{"formula": "am-InGaZnO₄", "case": "O atom (bonded to 1 In, 1 Ga and 1 Zn; 3.01 Å from the defect) at interstitial H (charge -1; as H on metal; nearest metals Ga at 1.7 Å, Zn at 1.7 Å, Zn at 2.8 Å, Ga at 3.1 Å and Zn at 3.2 Å)", "xc": "DFT (r2SCAN)", "remark": "such values missed their lab check; a learned potential made the glass; usually not the lowest form at this charge", "¹⁷O QCC (C_Q) [MHz]": 4.99, "electric field gradient asymmetry parameter": 0.55}